DFT results

With rev-vdW-DF2, we obtain for Ga in place of one Ti atom 0.8 Å below the Si/Ti-terminated TiSi(210) surface (axes b < c < a) a height of Ga above the clean surface's top atoms of -0.34 Å, a displacement of Ga from the lattice site of 0.51 Å, a distance from Ga to the nearest Si of 2.60 Å, a distance from Ga to the nearest Ti of 3.08 Å, a Bader charge of Ga of 0.18 e and a largest displacement of a host atom of 0.16 Å.